DFT results

DFT-PBEsol run on MoS4Sn, two-dimensional crystal, +1% biaxial strain in its plane finished: work function = 6.0 eV
DFT-PBE run on Na6CTe [P-6m2] finished: formation energy = 0.2 eV/atom